Li$_{2}$NbBiO$_{6}$ [R$\bar{3}$, rhombohedral], (11$\bar{2}$0) in-plane biaxial strain of -1%
functional: PET-MAD-S 1.6 (machine-learned potential)
E$_{strain}$: 2.026 meV per atom
mean in-plane stress σ$_{∥}$ (positive = tensile): -2.942 GPa

WTe$_{2}$ (tungsten(IV) telluride), 2D sheet, in-plane uniaxial ε = +0.8%, ⊥ shortest lattice translation
functional: Stillinger-Weber (force field)
E$_{strain}$: 0.612 meV per atom
σ$_{2D}$ (uniaxial, tensile positive): 0.663 N/m

RuO$_{4}$ (ruthenium tetraoxide) [C2/c, monoclinic], -0.8% strain applied along the [001] axis
functional: r2SCAN+D3(BJ)
E$_{strain}$: 0.166 meV per atom
σ$_{uniaxial}$ (tensile > 0): -0.214 GPa

In$_{2}$Cu [Fm$\bar{3}$m, cubic], +0.8% strain applied along the [001] axis
functional: PET-OMat-S (machine-learned potential)
E$_{strain}$: 0.253 meV per atom
σ$_{uniaxial}$ (tensile > 0): 0.453 GPa

ordered Sn$_{0.5}$Ge$_{0.5}$O$_{2}$ [Cmmm, orthorhombic], under +2.25% shear between [010] and [001]
functional: SevenNet-0 (machine-learned potential)
E$_{strain}$: 1.182 meV per atom
shearing stress (τ): 1.510 GPa

β-quartz silicon(IV) oxide, +1% strain applied along the [0001] axis
functional: Tersoff (force field)
E$_{strain}$: 0.330 meV per atom
σ$_{uniaxial}$ (tensile > 0): 0.737 GPa

WMoO6 [P4/nmm], +1% biaxial strain in the (110) plane, other dimensions held
functional: DFT (PBEsol)
E$_{strain}$: 2.862 meV per atom
mean in-plane stress σ$_{∥}$ (positive = tensile): 3.527 GPa

stannite-type Cu$_{2}$HgGeS$_{4}$, uniaxial [110] strain of +2.25%, laterally clamped
functional: DFT (PBEsol)
E$_{strain}$: 3.620 meV per atom
σ$_{uniaxial}$ (tensile > 0): 2.812 GPa

NiBi$_{2}$ [C2/m, monoclinic], (001) in-plane biaxial strain of -0.8%
functional: SevenNet-0 (machine-learned potential)
E$_{strain}$: 0.507 meV per atom
mean in-plane stress σ$_{∥}$ (positive = tensile): -0.423 GPa

ordered Si$_{0.5}$Ge$_{0.5}$ [Amm2, orthorhombic], (100) biaxial strain, ε$_{∥}$ = +2.4%, ε$_{⊥}$ = 0
functional: GFN1-xTB (tight binding)
E$_{strain}$: 13.74 meV per atom
mean in-plane stress σ$_{∥}$ (positive = tensile): 3.684 GPa

ordered In$_{0.4}$Al$_{0.6}$N [R$\bar{3}$m, rhombohedral], (0001) biaxial strain, ε$_{∥}$ = +2.4%, ε$_{⊥}$ = 0
functional: PET-OMAD-S (machine-learned potential)
E$_{strain}$: 19.74 meV per atom
mean in-plane stress σ$_{∥}$ (positive = tensile): 12.47 GPa

tetragonal perovskite lead(II) titanate, (100) biaxial strain, ε$_{∥}$ = +2.4%, ε$_{⊥}$ = 0
functional: DFT (PBE)
E$_{strain}$: 6.341 meV per atom
mean in-plane stress σ$_{∥}$ (positive = tensile): 3.173 GPa

4H-carborundum, uniaxial [11$\bar{2}$0] strain of +2%, laterally clamped
functional: DFT (PBEsol)
E$_{strain}$: 5.666 meV per atom
σ$_{uniaxial}$ (tensile > 0): 9.395 GPa

SnSi$_{5}$C$_{6}$ [P3m1, trigonal], -1.5% strain applied along the [0001] axis
functional: DFT (PBEsol)
E$_{strain}$: 3.896 meV per atom
σ$_{uniaxial}$ (tensile > 0): -7.423 GPa

ordered Mg$_{0.5}$Cd$_{0.5}$Se [R3m, rhombohedral], (10$\bar{1}$0) in-plane biaxial strain of +1%
functional: DFT (PBEsol)
E$_{strain}$: 1.127 meV per atom
mean in-plane stress σ$_{∥}$ (positive = tensile): 0.676 GPa

RuHfSr2O6 [I4/m], uniaxial strain ∥ [110]: +2.4%, transverse dimensions constant
functional: SevenNet-l3i5 (machine-learned potential)
E$_{strain}$: 6.424 meV per atom
σ$_{uniaxial}$ (tensile > 0): 6.312 GPa

LiOH [R3m], -4.5% uniaxial strain along [0001], other dimensions held
functional: r2SCAN meta-GGA
E$_{strain}$: 5.508 meV per atom
σ$_{uniaxial}$ (tensile > 0): -5.295 GPa

HfZrO4 [P-4m2], +2.4% biaxial strain in the (001) plane, other dimensions held
functional: DFT (PBEsol)
E$_{strain}$: 22.32 meV per atom
mean in-plane stress σ$_{∥}$ (positive = tensile): 13.45 GPa

CuPt-ordered GaP$_{0.5}$As$_{0.5}$, (11$\bar{2}$0) in-plane biaxial strain of +0.75%
functional: DFT (PBEsol)
E$_{strain}$: 1.242 meV per atom
mean in-plane stress σ$_{∥}$ (positive = tensile): 1.233 GPa

α-caesium tin iodide, +1.2% strain applied along the [111] axis
functional: WC
E$_{strain}$: 0.230 meV per atom
σ$_{uniaxial}$ (tensile > 0): 0.136 GPa

ordered Sr$_{0.5}$Ca$_{0.5}$Cd$_{2}$Bi$_{2}$ [P2/m, monoclinic], (001) in-plane biaxial strain of -1.5%
functional: DFT (PBEsol)
E$_{strain}$: 3.192 meV per atom
mean in-plane stress σ$_{∥}$ (positive = tensile): -1.006 GPa

rock salt titanium(III) nitride, (001) biaxial strain, ε$_{∥}$ = +1.5%, ε$_{⊥}$ = 0
functional: GFN1-xTB (tight binding)
E$_{strain}$: 8.110 meV per atom
mean in-plane stress σ$_{∥}$ (positive = tensile): 7.393 GPa

ordered CuGa$_{0.5}$Al$_{0.5}$O$_{2}$ [P$\bar{3}$m1, trigonal], +0.5% strain applied along the [11$\bar{2}$0] axis
functional: SevenNet-0 (machine-learned potential)
E$_{strain}$: 0.164 meV per atom
σ$_{uniaxial}$ (tensile > 0): 0.966 GPa

Ba$_{3}$ZrTi$_{2}$O$_{9}$ [P4mm, tetragonal], uniaxial [001] strain of +1%, laterally clamped
functional: rigid-ion Morse (force field)
remark: doubtful
E$_{strain}$: 1.140 meV per atom
σ$_{uniaxial}$ (tensile > 0): 2.655 GPa